{"formula": "In5 N2 P2 Sb1", "sg": "I-4m2, #119", "case": "(100) facet, 3.9-Å-thick slab", "xc": "PBEsol", "avg. NN distance rNN [Å]": 2.266, "separation of the film's two opposite outermost atomic planes [Å]": 8.378, "shortest interatomic contact [Å]": 2.036}
{"formula": "Au1 C2 Si1 V4", "sg": "P-6m2, #187", "case": "(11-20) facet, 5.8-Å-thick slab", "xc": "r2SCAN", "avg. NN distance rNN [Å]": 2.111, "separation of the film's two opposite outermost atomic planes [Å]": 4.501, "shortest interatomic contact [Å]": 1.888}
{"formula": "Ir1 Rh3", "sg": "I4/mmm, #139", "case": "(100) facet, 7.6-Å-thick slab", "xc": "r2SCAN", "avg. NN distance rNN [Å]": 2.618, "separation of the film's two opposite outermost atomic planes [Å]": 5.620, "shortest interatomic contact [Å]": 2.603}
{"formula": "Ga1 Ge1 Mg2", "sg": "P21/m, #11", "case": "(010) facet, 4.0-Å-thick slab", "xc": "r2SCAN", "avg. NN distance rNN [Å]": 2.671, "separation of the film's two opposite outermost atomic planes [Å]": 3.092, "shortest interatomic contact [Å]": 2.619}
{"formula": "VW2Cr3", "sg": "P4/mmm", "case": "(101) surface, 11.2 Å film", "xc": "r2SCAN", "avg. NN distance rNN [Å]": 2.490, "separation of the film's two opposite outermost atomic planes [Å]": 10.04, "shortest interatomic contact [Å]": 2.385}
{"formula": "Ba2 Cd1 P2", "sg": "Cmc21, #36", "case": "(100) facet, 6.7-Å-thick slab", "xc": "r2SCAN", "avg. NN distance rNN [Å]": 2.776, "separation of the film's two opposite outermost atomic planes [Å]": 6.179, "shortest interatomic contact [Å]": 2.458}
{"formula": "La2Ni", "sg": "C2/m", "case": "(110) surface, 10.5 Å film", "xc": "PBEsol", "avg. NN distance rNN [Å]": 2.634, "separation of the film's two opposite outermost atomic planes [Å]": 9.744, "shortest interatomic contact [Å]": 2.520}
{"formula": "C1 Ge9", "case": "film with its surfaces parallel to the (010) planes, ~8 Å thick, outermost Ge replaced by Sn", "xc": "PBEsol", "avg. NN distance rNN [Å]": 2.274, "thickness d from the bottommost to the topmost atom [Å]": 7.726, "first-neighbor distance from a substitutional site to the film's host atoms [Å]": 2.651}
{"formula": "Nb2VAu", "sg": "P4/mmm", "case": "(110) surface, 6.8 Å film", "xc": "r2SCAN", "avg. NN distance rNN [Å]": 2.654, "separation of the film's two opposite outermost atomic planes [Å]": 4.522, "shortest interatomic contact [Å]": 2.551}
{"formula": "O4 Sb1 V1", "sg": "P21/c, #14", "case": "(001) facet, 5.2-Å-thick slab", "xc": "PBEsol", "remark": "not the ground state", "avg. NN distance rNN [Å]": 1.807, "separation of the film's two opposite outermost atomic planes [Å]": 3.964, "shortest interatomic contact [Å]": 1.666}
{"formula": "Hf2 In3 Mg1", "sg": "Cmmm, #65", "case": "(100) facet, 8.3-Å-thick slab", "xc": "r2SCAN", "avg. NN distance rNN [Å]": 3.010, "separation of the film's two opposite outermost atomic planes [Å]": 6.730, "shortest interatomic contact [Å]": 2.974}
{"formula": "LaCN2F", "sg": "P21/m", "case": "(110) surface, 9.4 Å film", "xc": "HSE06", "avg. NN distance rNN [Å]": 1.681, "separation of the film's two opposite outermost atomic planes [Å]": 8.907, "shortest interatomic contact [Å]": 1.209}